Simulation summary

Compound & Case & Functional & Remark & Increase in resistance-area product over the clean boundary [fΩ m²] & Resistance–area product (RA) [fΩ m²] & Mean electron reflectance [%] & Landauer–Büttiker conductance per unit area [×10¹⁵ S/m²] \\
\hline
Cu at the Σ3 (111)[11̄0] symmetric tilt grain boundary in bcc W & interstitial, 1.44 solute atoms per nm² & r2SCAN + Landauer transport & this method missed its lab check on pure metals' clean boundaries; may not be converged & -0.17 & 1.30 & 52.3 & 0.4034 \\